Within DFT (r2SCAN), Mn2NbAl (Fm-3m) is found to have an imaginary dielectric function ε_2 (interband only) at 3 eV of 15 and an imaginary dielectric function ε_2 (interband only) at 5 eV of 11.

PdY4Se3 (No. 65) was studied in DFT (r2SCAN), where its imaginary dielectric function ε_2 (interband only) at 3 eV equals 4.9 and its imaginary dielectric function ε_2 (interband only) at 5 eV equals 7.3.

LaIr6Sn4 (P-6m2) was studied in DFT (r2SCAN), where its imaginary dielectric function ε_2 (interband only) at 3 eV equals 13 and its imaginary dielectric function ε_2 (interband only) at 5 eV equals 9.6.

Within DFT (r2SCAN), In3La2Sr (No. 123) is found to have an imaginary dielectric function ε_2 (interband only) at 0.5 eV of 35, an imaginary dielectric function ε_2 (interband only) at 0.75 eV of 33, an imaginary dielectric function ε_2 (interband only) at 1 eV of 40, an imaginary dielectric function ε_2 (interband only) at 1.25 eV of 33, an imaginary dielectric function ε_2 (interband only) at 1.5 eV of 30 and an imaginary dielectric function ε_2 (interband only) at 2 eV of 20.